DFT results

crystal, symmetry, system, method, calculated E_g [eV]
BiK3As6Se12, "P-3, #147", -, r²SCANh, 2.3
Sn2ZrS4Se2, "Cm, #8", "ε_[010] = +1.6%, uniaxial", HSE06+D3, 1.3
CoRhSr2Si2, "P-4m2, #115", (001) in-plane biaxial strain of +2.4%, DFT-PBEsol, 0.0
AlRhPtRu, "F-43m, #216", -, DFT-HSE06, 0.0
NiRh2Ru7, "P3m1, #156", (0001) in-plane biaxial strain of -3%, HISS, 0.0
Cr5CsSe8, "C2/m, #12", pressurized to 2 GPa, DFT-HSE06, 0.8
MnTlAgTe2, "F222, #22", pressurized to 2 GPa, DFT-PBEsol, 0.3
IrSc2Mg, "P4/mmm, #123", (110) in-plane biaxial strain of +1%, HSE12s, 0.0
SnMo2ZrS8, "P2/m, #10", pressurized to 4 GPa, vdW-DF-cx, 0.0
Ba2LaTaO6, C2/m, -, mBJ, 4.9
ordered In0.4Al0.6As0.6P0.4, "Imm2, #44", -, DFT-HSE06, 1.9
In2YAgI6, "R3, #146", -, DFT-r2SCAN, 1.9